Computed values

Within PBEsol+D3, tetragonal potassium lanthanum tin oxide (KLaSn2O6) (P4/mmm) (initially P4/mmm) is found to have a heat of formation of -2.35 eV/atom.
Within PW91, MnRh2O4 (Fd-3m) is found to have a magnetization M of 0.00 μB per atom.
Within PBE, rhombohedral ordered In0.5Ga1.5O3 (R-3) is found to have an a-axis lattice constant of 5.187 angstrom, a c-axis lattice parameter of 27.87 angstrom, a ρ of 6.443 g/cc and a nearest-neighbor distance averaged over all atoms of 1.980 angstrom.
orthorhombic strontium lutetium niobium oxide (Sr2LuNbO6) (Amm2) was studied in PBE (remark: doubtful: it includes the strain energy of another functional's geometry), where its heat of formation equals -3.02 eV/atom.